Simulation summary

gallium monoarsenide, Ru interstitial defect (Ru_i), μ_tot(q = +2) = 0 μB, μ_tot(q = +1) = 1 μB by DD-r2SCAN => transition level above valence band (+2/+1) 0.22 eV, transition level below conduction band (+2/+1) 1.13 eV
hydroxylated (001) surface of anatase TiO2 with 4.7 terminal OH groups per nm², surface Ti atom (bonded to 4 O, and to O of the adsorbate; 1.5 Å below the adsorbate-free surface's top heavy atom) beside the adsorbed product of the step OH* + tBuOH → OtBu* + H2O, adsorbed at an areal density of 0.78/nm² by r2SCAN ΔSCF on r2SCAN+rVV10 geometries (remark: the real surface's full reconstruction is left out; the product may have lower forms; less sure for a transition metal in a compound) => core-level Ti 2p3/2 binding-energy shift (relative to the substrate's own line) -0.37 eV, initial-state part of the Ti 2p3/2 shift (relative to the substrate's own line) -0.58 eV, final-state (screening) part of the Ti 2p3/2 shift (relative to the substrate's own line) 0.21 eV
ZnTe (F-43m), vacancy of Zn, net spin 0 μB at charge 0 and 1 μB at charge -1 by DFT-HSE06 (remark: the spin is unsure) => transition level above valence band (0/-1) 0.29 eV, transition level below conduction band (0/-1) 1.96 eV
amorphous Ga-Zn oxide (Ga:Zn = 1:5), Zn atom (bonded to 4 O; 3.54 Å from the defect) at an O vacancy holding two H (charge +2; as one H on metal and a hydroxyl; the missing O was bonded to 4 Zn; nearest metals Zn at 1.9 Å, Zn at 2.0 Å, Zn at 2.4 Å, Zn at 2.7 Å and Zn at 3.5 Å) by DFT-r2SCAN (remark: such values missed their lab check; a learned potential made the glass) => quadrupole coupling C_Q of ⁶⁷Zn 7.5 MHz, field-gradient asymmetry η 0.09
BiSbTe3 (P2/m, no. 10), W interstitial defect (W_i), alloy with an ordered atomic arrangement by r2SCAN+rVV10 => distance from the W atom to its nearest neighbour, Te (charge +3) 2.78 Å, distance from the W atom to its nearest neighbour, Sb (charge +2) 2.75 Å, distance from the W atom to its nearest neighbour, Te (charge 0) 2.44 Å
elementary reaction AlH2(Cp)* → AlH(Cp)* + H* at the Al/Ir-terminated (110) face of IrAl by harmonic transition-state theory on RPBE//rev-vdW-DF2 (remark: an adsorbate's ring lies on the surface, and has nearly left its metal; the saddle has no imaginary mode on a rigid slab) => log10 of the backward rate constant in s⁻¹ (300 °C, per site at unit coverages) 10.7
zinc monoxide, Ir at the Zn position (Ir_Zn), ground-state configuration in each charge state by DFT-HSE06 (remark: not checked against measurements) => transition level above the valence band top at a hydrostatic volume change of -1.5% (+3/+2) 0.616 eV, transition level above the valence band top at a hydrostatic volume change of +1.5% (+3/+2) 0.785 eV, transition level above the valence band top at -2% biaxial strain in the (001) plane (+3/+2) 0.576 eV, transition level above the valence band top at +2% biaxial strain in the (001) plane (+3/+2) 0.871 eV, transition level above the valence band top at -1% strain under uniaxial stress along [100] in the most favourable orientation (+3/+2) 0.623 eV, transition level above the valence band top at +1% strain under uniaxial stress along [100] in the most favourable orientation (+3/+2) 0.680 eV
non-crystalline Ga-Zn oxide of metal composition Ga:Zn = 2:1, O atom (neighbours Ga at 1.89 Å (which has 5 O), Zn at 1.91 Å (4 O), Ga at 1.92 Å (5 O); 3.2 Å from the defect) at interstitial H (charge -1; as H on metal; nearest metals Ga at 1.6 Å, Zn at 1.8 Å, Ga at 3.0 Å, Ga at 3.1 Å and Ga at 3.2 Å) by LAK ΔSCF on r2SCAN geometries (remark: not checked against measurements; a learned potential made the glass; usually not the lowest form at this charge; includes a lasting rearrangement of the glass; without the cell's charged background, about 0.2 eV higher per unit of positive charge) => core-level O 1s binding-energy shift (relative to its element's mean in the defect-free film) -0.64 eV